[vdW-DF2] BaSr2La3N3O3 [Cm, monoclinic]: energy of mixing ΔE_mix (reference states: BaLaNO and SrLaNO, both in space group R3m) = 6.052 meV per atom